1. InSb [Pmmn], -3% uniaxial strain along [010]: PBE maximum first-shell Sb–neighbour separation r_max 3.643 angstrom, average lateral strain 1.777 %
2. Sr2RuNbO6 [I4/m], -1% biaxial strain in the (001) plane: PBE theoretical electronic band gap 0.00 eV
3. Fe3Co7 [Amm2]: EAM (force field) cell volume per atom 11.2 A^3/atom
4. A15 V3Ga, +1% biaxial strain in the (001) plane: PBE near-Fermi-level density of states (DOS, window half-width ≈ 0.2 eV) 1.839 states/eV per atom, maximum site-projected spin moment 0.000 μ_B, elastic strain energy 1.485 meV per atom, average in-plane stress (σ_xx + σ_yy)/2 (tensile > 0) 1.622 GPa